Simulation summary

## trigonal Au2Cu2Sn3Bi (space group P3m1), (11-20) slab, 8.6 Å thick film
r2SCAN results
avg. NN distance r_NN: 2.657 Å
film thickness (nucleus to nucleus): 6.813 Å
shortest interatomic contact: 2.608 Å

## tetragonal IrFe8 (space group I4/mmm)
PBEsol results
remark: doubtful
heat of formation: 0.0 eV/atom

## tetragonal CZTSe (space group I-42m), Cd dopant on a Cu site (Cd_Cu), 1/8 substitution
r2SCAN results
cell length a: 5.757 Å
length of lattice vector c: 11.48 Å
mean distance between the dopant and its 4 nearest neighbours: 2.630 Å
per-atom volume change ΔV/V_0: 2.923 %

## monoclinic AgCu4F8 (space group C2/m)
HSE06 results
remark: doubtful: the average over energy may be far from the value at the Fermi level itself, and can even change the other way
mean density of states in a window of roughly ±0.4 eV centred on E_F: 0.267 states/eV per atom
spin polarization around the Fermi energy: -100 %

## monoclinic CrPd2Au6 (space group C2/m), (001) slab, 12.1 Å thick film
PBEsol results
remark: not the ground state
surface energy: 1.4 J/m^2

## Ag2SiS3 (space group Cmc21)
LDA results
remark: doubtful: it includes the strain energy of another functional's geometry
heat of formation: -0.4 eV/atom

## CaAuAl4Ge2 (space group R-3m), Pb substituting for Al (next to 1 Au and 3 Ge), 1 in 16
PBEsol results
mean density of states in a window of roughly ±0.4 eV centred on E_F: 0.200 states/eV per atom

## cubic CrAg3Se4 (space group P-43m), Cd dopant on an Ag site (Cd_Ag), 16.7% Cd doping
PBEsol+SOC results
mean density of states in a window of roughly ±0.4 eV centred on E_F: 0.362 states/eV per atom
total magnetic moment per cell: 3.057 Bohr magnetons
maximum spin magnetic moment on a single atom: 1.933 Bohr magnetons
maximum absolute site-resolved orbital moment m_orb: 0.021 Bohr magnetons

## Rb2PdI6 (space group I4/m), (101) surface, 6.3 Å film
BLYP results
electron affinity: 4.7 eV

## hexagonal Nb4AlC2As (space group P-6m2), neutral As vacancy (V_As), periodic cell with 32 atoms
optB86b-vdW results
mean density of states in a window of roughly ±0.4 eV centred on E_F: 0.424 states/eV per atom

## Ba3PtO4 (space group I4/mmm), neutral Ba vacancy (4-fold site), 32-atom cell, from the pure elements
r2SCAN results
remark: doubtful: two programs disagree under PBEsol
formation energy: 4.0 eV

## orthorhombic Mg2ZnO3 (space group Cmc21), (100) slab, 9.8 Å thick film
HSE06 results
surface energy: 1.4 J/m^2

## tetragonal Hf2CN (space group P4/nmm), (100) slab, 8.0 Å thick film
PBEsol results
E_vac − E_F: 3.3 eV

## orthorhombic MgCdSSe (space group Pmn21), (100) slab, 6.2 Å thick film
MGGAC results
calculated E_g^dir: 3.457 eV

## HfSiO4 (space group I41/amd), Mg substituting for Si, 1 in 6
mBJ results
total magnetic moment per cell: 2 Bohr magnetons
maximum spin magnetic moment on a single atom: 0.427 Bohr magnetons

## tetragonal Pd3Te4 (space group I41/amd), Pt dopant on a Pd site (Pt_Pd) (4-fold site), 1/12 substitution
AM05 results
remark: doubtful: it includes the strain energy of another functional's geometry
energy of substitution: 0.2 eV

## monoclinic Li2CuRhO4 (space group P2/m)
PBEsol results
mean density of states in a window of roughly ±0.4 eV centred on E_F: 0.465 states/eV per atom
spin polarization around the Fermi energy: -2.30 %
maximum spin magnetic moment on a single atom: 0.328 Bohr magnetons

## trigonal VSiC2 (space group P3m1), Ga dopant on a Si site (Ga_Si) (site 2 of 3), 1/12 substitution
r2SCAN results
energy of substitution: 1.2 eV

## tetragonal HfRh2Al5 (space group I4/mmm), (100) slab, 10.1 Å thick film
PET-MAD-S 1.6 (machine-learned potential) results
surface energy: 2.0 J/m^2

## Y2Au2Hg3 (space group C2/m)
HSE06 results
cell volume per atom: 23 Å3/atom

## In8P3As5 (space group P3m1), neutral As vacancy (site 4 of 5), 48-atom cell, from the pure elements
LDA results
remark: doubtful: it includes the strain energy of another functional's geometry
formation energy: 2.6 eV

## monoclinic Al3GaC3 (space group Pm)
r²SCAN0 results
calculated bandgap energy: 3.0 eV

## tetragonal YPt9Ga2 (space group P4/mmm)
r2SCAN results
cell length a: 3.990 Å
length of lattice vector c: 11.83 Å

## monoclinic ZrMoS2Te2 (space group Cm), atomically thin sheet, thickness 1 layer
HSE06+D3(BJ) results
remark: doubtful: it includes the strain energy of another functional's geometry
heat of formation: -0.7 eV/atom

## tetragonal MgHgPb2P4 (space group I-4)
r2SCAN results
elastic constant C44: 35.15 GPa
Poisson's ratio (Voigt–Reuss–Hill average): 0.301
polycrystalline longitudinal elastic wave velocity v_l: 3.885 km/s
S-wave velocity of the polycrystalline material: 2.072 km/s
θ_D from elastic constants: 230.5 K

## tetragonal AuCu4 (space group I4/mmm), (110) slab, 3.8 Å thick film
r2SCAN results
mean density of states in a window of roughly ±0.2 eV centred on E_F: 0.353 states/eV per atom

## monoclinic Ag4ZnCdAl2Te8 (space group C2)
PBEsol results
mean density of states in a window of roughly ±0.4 eV centred on E_F: 0.489 states/eV per atom
alloy formation enthalpy from the I-4 parent compounds Ag2ZnAlTe4 and Ag2CdAlTe4: 1.276 meV per atom

## orthorhombic Au2Ag3 (space group Fdd2)
PET-OMAD-S (machine-learned potential) results
remark: without LO-TO splitting
ω_max(Γ): 171 cm⁻¹

## Fr2VOF5 (space group I4mm), (100) surface, 9.5 Å film
HSE06 results
electron affinity: 4.0 eV

## MoWCoNi2Si4 (space group Cm)
HSE06 results
heat of formation: 0.0 eV/atom

## orthorhombic WMoRuNi (space group Pmm2), Ti dopant on a Mo site (Ti_Mo), 1/8 substitution
PBEsol results
mean density of states in a window of roughly ±0.4 eV centred on E_F: 0.956 states/eV per atom

## HfSn2S3Se3, atomically thin sheet
r2SCAN results
remark: doubtful
electron affinity: 5.5 eV